AsSe2 (C2, monoclinic) was studied in r2SCAN+rVV10, where its electron effective mass at 21° from the c axis equals 0.57 m_0, its CB effective mass me* at 21° from the a* direction equals 0.81 m_0 and its me* along b equals 1.3 m_0.
Within r2SCAN+rVV10, HfTlRbS3 (P21/m, monoclinic) is found to have a me* along b of 0.36 m_0, an electron effective mass at 4° from the c axis of 3.3 m_0 and a CB effective mass me* at 4° from the a* direction of 8.5 m_0.
HgAgNaCl4 (Imma, orthorhombic) was studied in r2SCAN+rVV10, where its me* along b equals 0.29 m_0, its electron effective mass along the c axis equals 0.39 m_0 and its electron effective mass along a equals 0.41 m_0.
VLaSe3 (Pnma, orthorhombic) was studied in DFT-r2SCAN, where its electron effective mass along the c axis equals 0.95 m_0, its electron effective mass along a equals 1.4 m_0 and its me* along b equals 2.1 m_0.
Within r2SCAN+rVV10, Bi3O2S3 (I4/mmm, tetragonal) is found to have an in-plane (ab) electron effective mass of 0.16 m_0.
Within DFT-r2SCAN, NaBCl4 (I-42m, tetragonal) is found to have an in-plane (ab) electron effective mass of 0.63 m_0 and an electron effective mass along the c axis of 0.57 m_0.
RuHCl5 (C2/c) was studied in r2SCAN+rVV10, where its electron effective mass along the c axis equals 3.0 m_0 and its me* along b equals 48 m_0.
GaTl3Rb2Br6 (C2/m, monoclinic) was studied in r2SCAN+rVV10, where its me* along b equals 0.35 m_0, its electron effective mass along the c axis equals 0.37 m_0 and its electron effective mass perpendicular to the bc plane equals 2.1 m_0.
Within DFT-r2SCAN, BiCu2O2(PO4) (Pnma) is found to have an electron effective mass along the c axis of 4.8 m_0 and a me* along b of 11 m_0.
Within DFT-r2SCAN, ReLi3H6 (Cmc21, orthorhombic) is found to have a me* along b of 0.82 m_0, an electron effective mass along the c axis of 1.0 m_0 and an electron effective mass along a of 1.2 m_0.
PaLaSr2O6 (P21/c, monoclinic) was studied in DFT-r2SCAN, where its me* at 17° from a equals 15 m_0 and its electron effective mass at 17° from c* equals 41 m_0.
SnSr2Se2S2 (P21/m, monoclinic) was studied in r2SCAN+rVV10, where its electron effective mass along the c axis equals 0.26 m_0, its me* along b equals 0.50 m_0 and its electron effective mass perpendicular to the bc plane equals 3.0 m_0.
Within DFT-r2SCAN, PtLaO3 (C2/m, monoclinic) is found to have an electron effective mass at 7° from c* of 0.76 m_0, a me* along b of 1.0 m_0 and a me* at 7° from a of 2.7 m_0.
KHgScCl6 (P-31c) was studied in r2SCAN+rVV10, where its in-plane (ab) electron effective mass equals 1.1 m_0.
Within r2SCAN+rVV10, HfP2S6 (R3, rhombohedral) is found to have an in-plane (ab) electron effective mass of 1.3 m_0 and an electron effective mass along the c axis of 4.3 m_0.
Within r2SCAN+U, CoY2F8 (C2/m, monoclinic) is found to have an electron effective mass me* at 15° to [10−1] of 25 m_0, an electron effective mass me* at 25° to [101] of 32 m_0 and a me* along b of 45 m_0.